DFT results

Crystal; Space group; Method; Remark; Formation energy [eV/atom]
Cs2B2ZrO6; R-3m; DFT (LDA); doubtful: it includes the strain energy of another functional's geometry; -2.89